Simulation summary

Within transition-state theory on rev-vdW-DF2//r2SCAN+rVV10, methoxytrimethylsilane adsorbed on a-SiO2 with an OH site density of 4.1 sites/nm² (at a gas pressure of 10 Pa, in a 1.45 nm² simulation cell) (remark: not checked against measurements; one patch of a glass that a learned potential made; the slab has a lower form) is found to have a log10 θeq of the intact molecule at 250 °C, neglecting reactions of -5.4.